Task: estimate the DFT-r2SCAN result for ScIr5P (space group #123).
Answer: Sc-3d N(EF) per eV per Sc atom 0.28, Ir-5d N(EF) per eV per Ir atom 0.75 and P-3p N(EF) per eV per P atom 0.14

Task: estimate the DFT-r2SCAN result for YAg2Ga2 (space group #139).
Answer: Y-4d N(EF) per eV per Y atom 0.90, Ag-4d N(EF) per eV per Ag atom 0.085, Ga-4s N(EF) per eV per Ga atom 0.047 and Ga-4p N(EF) per eV per Ga atom 0.47

Task: estimate the DFT-r2SCAN result for Ni5Cu2Al (space group #55).
Answer: Ni-3d N(EF) per eV per Ni atom 0.82, Cu-3d N(EF) per eV per Cu atom 0.19 and Al-3p N(EF) per eV per Al atom 0.26

Task: estimate the DFT-r2SCAN result for Ta4CP2 (space group #189).
Answer: Ta-5d N(EF) per eV per Ta atom 0.67, C-2p N(EF) per eV per C atom 0.15 and P-3p N(EF) per eV per P atom 0.11

Q: What does DFT-r2SCAN give for Ti7Bi4 (space group #12)?
A: The Ti-3d N(EF) per eV per Ti atom is 0.83, the Bi-6s N(EF) per eV per Bi atom is 0.008 and the Bi-6p N(EF) per eV per Bi atom is 0.13.

Q: What does DFT-r2SCAN give for Rh2AgB (space group #160)?
A: The Rh-4d N(EF) per eV per Rh atom is 0.79, the Ag-4d N(EF) per eV per Ag atom is 0.059 and the B-2p N(EF) per eV per B atom is 0.089.

Q: What does DFT-r2SCAN give for La3Ni2Si3 (space group #63)?
A: The La-5d N(EF) per eV per La atom is 0.56, the La-4f N(EF) per eV per La atom is 0.071, the Ni-3d N(EF) per eV per Ni atom is 0.42 and the Si-3p N(EF) per eV per Si atom is 0.30.

Q: What does DFT-r2SCAN give for ZrCoSi3 (space group #65)?
A: The Zr-4d N(EF) per eV per Zr atom is 0.49, the Co-3d N(EF) per eV per Co atom is 0.50 and the Si-3p N(EF) per eV per Si atom is 0.12.

Task: estimate the DFT-r2SCAN result for Y8As3PS3 (space group #166).
Answer: Y-4d N(EF) per eV per Y atom 0.70, As-4s N(EF) per eV per As atom 0.003, As-4p N(EF) per eV per As atom 0.10, P-3p N(EF) per eV per P atom 0.042 and S-3p N(EF) per eV per S atom 0.072

Q: What does DFT-r2SCAN give for Sc5Rh4In (space group #123)?
A: The Sc-3d N(EF) per eV per Sc atom is 0.33, the Rh-4d N(EF) per eV per Rh atom is 0.33, the In-5s N(EF) per eV per In atom is 0.035 and the In-5p N(EF) per eV per In atom is 0.43.

Q: What does r²SCAN+rVV10 give for CaLa2In3Te6 (space group C2/m)?
A: The Te-5p N(EF) per eV per Te atom is 0.32.

Task: estimate the DFT-r2SCAN result for Ba3In2Ga2Ge4 (space group #164).
Answer: Ba-5d N(EF) per eV per Ba atom 0.51, In-5s N(EF) per eV per In atom 0.028, In-5p N(EF) per eV per In atom 0.041, Ga-4s N(EF) per eV per Ga atom 0.066, Ga-4p N(EF) per eV per Ga atom 0.43 and Ge-4s N(EF) per eV per Ge atom 0.025

Task: estimate the DFT-r2SCAN result for Ba5Pt (space group Pmma).
Answer: Ba-5d N(EF) per eV per Ba atom 0.86 and Pt-5d N(EF) per eV per Pt atom 0.11

Q: What does DFT-r2SCAN give for Ni7GaGe2 (space group #139)?
A: The Ni-3d N(EF) per eV per Ni atom is 0.41, the Ga-4s N(EF) per eV per Ga atom is 0.031, the Ga-4p N(EF) per eV per Ga atom is 0.19, the Ge-4s N(EF) per eV per Ge atom is 0.040 and the Ge-4p N(EF) per eV per Ge atom is 0.26.

Task: estimate the DFT-r2SCAN result for Ba3CaAl8 (space group #160).
Answer: Ba-5d N(EF) per eV per Ba atom 0.49, Ca-3d N(EF) per eV per Ca atom 0.40 and Al-3p N(EF) per eV per Al atom 0.39

Q: What does DFT-r2SCAN give for BaMn3Ge2 (space group #194)?
A: The Ba-5d N(EF) per eV per Ba atom is 0.32, the Mn-3d N(EF) per eV per Mn atom is 0.28, the Ge-4s N(EF) per eV per Ge atom is 0.009 and the Ge-4p N(EF) per eV per Ge atom is 0.28.